C18H16Cl4N2O2 (space group No. 2) | r2SCAN+rVV10 | calculated energy band gap: 1.84 eV
In4SiS4 (space group No. 9) | HSE06 | calculated energy band gap: 1.20 eV
CuBa2Cl6 (space group No. 14) | r2SCAN+rVV10 | calculated energy band gap: 1.16 eV
Hg2CuF8 (space group No. 12) | HSE06 | calculated energy band gap: 0.00 eV
MoF5 (molybdenum(V) fluoride) (space group No. 12) | HSE06 | calculated energy band gap: 2.42 eV
Co2PbCs3F9 (space group No. 164) | r2SCAN+U | calculated energy band gap: 3.98 eV
Ag(NO3)2 (argentic nitrate) (space group No. 14) | r2SCAN+rVV10 | calculated energy band gap: 0.41 eV
C20H26O16Zn2 (space group No. 2) | HSE06 | calculated energy band gap: 3.69 eV
LiN2H6Br (space group No. 15) | HSE06 | calculated energy band gap: 5.47 eV
MoTl2Br6 (space group No. 87) | HSE06 | calculated energy band gap: 0.90 eV
WYbEu2O6 (space group No. 12) | r2SCAN+U | calculated energy band gap: 0.00 eV
Li2YNpF8 (space group I-4) | r2SCAN+U | calculated energy band gap: 2.99 eV